Computed values

Calculations on the (001) surface plane of V3O10As (space group P-4m2, #115) (terminated by 5 O, with V beneath, from the bulk band edges) with HSE06 hybrid DFT yield a VBM depth below vacuum of 8.69 eV.
With r2SCAN meta-GGA, we obtain for a statistically disordered mixed crystal of ZnS0.923O0.077 (space group F-43m, #216) an average Zn–S nearest-neighbor distance of 2.33 Å and an average Zn–O nearest-neighbor distance of 2.04 Å.